Simulation summary

- HfZr2CrN4 in I-4m2: HSE03 maximum local spin moment 3.088 Bohr magnetons
- (001) monoclinic InMoO4 surface in #14, 7.3 Å slab: DFT-r2SCAN maximum local spin moment 0.000 Bohr magnetons
- (11-20) trigonal IrBaSbO6 surface in #149, 8.0 Å slab: PBEsol+SOC maximum local spin moment 0.223 Bohr magnetons, max. abs. orbital moment on a single atom 0.359 Bohr magnetons
- trigonal SnTiS4 in #164, aluminum at the titanium position, 12.5% Al doping: r²SCAN+D3(BJ) maximum local spin moment 0.102 Bohr magnetons
- tetragonal Cr2YSrO8 in #119, neutral vacant oxygen site (site 1 of 2), supercell size: 36 atoms: DFT-PBEsol (remark: doubtful) maximum local spin moment 1.640 Bohr magnetons
- cubic AlFeCrHf in #216: MS-PBEl maximum local spin moment 3.241 Bohr magnetons
- K4HClBr2 in P2/m, O substituting for Cl, 1 in 4: r²SCAN+D4 (remark: doubtful: differences from other cells or methods may come from unequal k-meshes, smearings or other settings) maximum local spin moment 0.967 Bohr magnetons
- (100) tetragonal CuUBa2O6 surface in #87, 5.7 Å slab: DFT-HSE06 (remark: doubtful: the result may have an error that comes from the set-up or the analysis) maximum local spin moment 0.634 Bohr magnetons
- Na2MnP2O7 in P-1, Cd substituting for Na (5-fold site), 1 in 8: DFT-PBEsol maximum local spin moment 4.318 Bohr magnetons
- (11-20) trigonal CrTl2F6 surface in #164, 8.7 Å slab: DFT-HSE06 maximum local spin moment 1.756 Bohr magnetons
- Fr2NaFeCl6 in Fm-3m, (110) surface, 7.3 Å film: DFT-r2SCAN (remark: doubtful: the result may have an error that comes from the set-up or the analysis) maximum local spin moment 4.017 Bohr magnetons
- monoclinic Mn2RaO3 in #12: DFT-r2SCAN maximum local spin moment 4.133 Bohr magnetons
- SnPd2Er, (110)-cut slab, approximately 9 Å thick, with Y on the outermost Er sites: DFT-r2SCAN maximum local spin moment 2.840 Bohr magnetons
- (11-20) rhombohedral AgNiF2 surface in #166, 7.3 Å slab: DFT-HSE06 maximum local spin moment 1.788 Bohr magnetons
- monoclinic HgC4N2H4Br2 in #12, neutral vacant carbon site, supercell size: 26 atoms: DFT (LDA) maximum local spin moment 0.587 Bohr magnetons
- tetragonal NiCsC2N2Br in #139: LAK maximum local spin moment 1.645 Bohr magnetons